compound  space group  case  theory  lowest q = 0 optical phonon frequency ν_opt (minus sign if imaginary) [cm-1]
Cd5ZnSSe5  R3  -0.5% biaxial strain in the (0001) plane  Stillinger-Weber (force field)  78.31
Cs2Na2OIBr  I4mm  -  MACE-MPA-0 (machine-learned potential)  32.26
tetragonal GaZn2CuTe4  I-42m  -  DFT-PBEsol  54.38
orthorhombic Cs4Br3I  Cmmm  -  LC-ωPBE  23.54